When tetragonal Ba₂O₆SnTa in P4/mmm (-0.75% axial strain in the [110] direction) is calculated with MACE-MPA-0 (machine-learned potential) (remark: without LO-TO splitting), the maximum zone-center phonon frequency (no LO-TO splitting) is 547 1/cm.

When CdZrIrNi in F-43m is calculated with SevenNet-l3i5 (machine-learned potential) (remark: without LO-TO splitting), the maximum zone-center phonon frequency (no LO-TO splitting) is 138 1/cm.

When tetragonal AgCdY₂ in P4/mmm (fixed MgY₂Ag cell) is calculated with DFT-r2SCAN (remark: without LO-TO splitting), the maximum zone-center phonon frequency (no LO-TO splitting) is 142 1/cm.

When rhombohedral Cd₃Se₇Zn₄ in R3m (ε_biax = -2% in the (0001) plane) is calculated with DFT-r2SCAN (remark: without LO-TO splitting), the maximum zone-center phonon frequency (no LO-TO splitting) is 245 1/cm.